Within r²SCAN on r²SCAN+rVV10 geometries, a Xe atom (no bond to the surface) of reacted XeF2 (split into Xe (with no bond to the surface) and 2 × F (on Hf)) on hydroxylated (-111) facet of m-HfO₂ bearing 2.3 terminal and 2.3 bridging OH groups plus 2.3 adsorbed H₂O per nm² (adsorbate coverage of 0.76 per nm²) (remark: other products may be lower) is found to have a ground-state Bader charge of Xe of 0.02 e, a QTAIM charge of Xe in the presence of the core hole, including the hole's charge of 0.95 e and a core-hole-induced increase in the adsorbate's Bader electron count (overestimates CT) of 0.08.